1. Pd2GeSi (Pmn21), +1.5% biaxial strain in the (001) plane, other dimensions held: r2SCAN average nearest-neighbor distance ⟨dNN⟩ 2.487 Å, shortest Ge nearest-neighbour distance 2.530 Å, distance from Ge to its farthest first-shell neighbor 2.931 Å
2. tetragonal SSb2Zn4 (P4/mmm, #123): PBEsol volume 22.0 A^3/atom
3. rock-salt BaO (Fm-3m): PBE incompressibility 69 GPa [measured: bulk modulus 66.2 GPa (6-coordinated)]
4. InNbO4 (Cmmm), +2% biaxial strain in the (001) plane: PBE mh* (harmonic average over directions) 2.029 m0